DFT results

the second transition state in the aqueous cleavage of the Ge-O bond of Ge(OH)3-OGe(OH)3 (a cluster model of GeO2) by HF, no further explicit waters, etchant at 1 mol/L, associative path; at this point: Ge-O breaks and H transfer
functional: ωB97M-V/SMD//B3LYP-D4
Ge-O Wiberg bond order (bond to the leaving group): 0.37
IAO net charge q(Ge) of the central atom: 1.81 e
IAO atomic charge on the departing O atom: -0.90 e

the third transition state in the aqueous cleavage of the Ge-O bond of Ge(OH)3-OGe(OH)3 (a cluster model of GeO2) by acid hydrolysis with H3O⁺, 6 further explicit waters, etchant at 1 mol/L, associative path; at this point: H transfer
functional: ωB97M-V/SMD//B3LYP-D4
Ge-O Wiberg bond order (bond to the leaving group): 0.40
IAO net charge q(Ge) of the central atom: 1.75 e
IAO atomic charge on the departing O atom: -0.80 e

third transition state in the aqueous cleavage of the Ge-O bond of Ge(OH)3-OSiH3 (a cluster model of SiGe's oxide) by HF, no further explicit waters, etchant at 1 mol/L, associative path; at this point: Ge-O breaks
functional: ωB97M-V/SMD//B3LYP-D4
Ge-O Wiberg bond order (bond to the leaving group): 0.07
IAO net charge q(Ge) of the central atom: 1.84 e
IAO atomic charge on the departing O atom: -0.88 e

the second transition state in the aqueous cleavage of the Ge-O bond of Ge(GeH3)(OH)2-OGeH3 (a cluster model of germanium's native oxide) by HF with H3O⁺, 3 further explicit waters, etchant at 1 mol/L, its parts already together, associative path; at this point: H transfer
functional: ωB97M-V/SMD//B3LYP-D4
Ge-O Wiberg bond order (bond to the leaving group): 0.29
IAO net charge q(Ge) of the central atom: 1.36 e
IAO atomic charge on the departing O atom: -0.81 e

first transition state in the aqueous cleavage of the Ge-O bond of Ge(OH)3-OSiH3 (a cluster model of SiGe's oxide) by water, 1 further explicit water, in pure water, associative path; at this point: Ge-O forms
functional: ωB97M-V/SMD//B3LYP-D4
Ge-O Wiberg bond order (bond to the leaving group): 0.71
IAO net charge q(Ge) of the central atom: 1.78 e
IAO atomic charge on the departing O atom: -0.99 e
Ge-O Wiberg bond order (forming bond): 0.10

IM3 in the aqueous-phase attack of HF on the Ge-O bond of Ge(OGeH₃)₂(OH)-OGeH₃ (GeO₂ cluster model), 3 further explicit waters, etchant at 1 mol/L, associative path; at this point: adduct
functional: ωB97M-V/SMD//B3LYP-D4
Ge-O Wiberg bond order (bond to the leaving group): 0.41
IAO net charge q(Ge) of the central atom: 1.75 e
IAO atomic charge on the departing O atom: -0.78 e
Wiberg bond index (WBI) for the new Ge-F bond: 0.49

the intermediate in the aqueous cleavage of the Ge-O bond of Ge(OH)3-OGe(OH)3 (a cluster model of GeO2) by OH⁻, 6 further explicit waters, etchant at 1 mol/L, associative path; at this point: adduct
functional: ωB97M-V/SMD//B3LYP-D4
Ge-O Wiberg bond order (bond to the leaving group): 0.62
IAO net charge q(Ge) of the central atom: 1.70 e
IAO atomic charge on the departing O atom: -0.94 e

transition state 3 for the F⁻-mediated scission of the Ge–O bond in Ge(OH)–OGeOH (model cluster for GeO) in water, 3 further explicit waters, etchant at 1 mol/L, associative path; at this point: 2 H transfers
functional: ωB97M-V/SMD//B3LYP-D4
Ge-O Wiberg bond order (bond to the leaving group): 0.53
IAO net charge q(Ge) of the central atom: 0.80 e
IAO atomic charge on the departing O atom: -0.83 e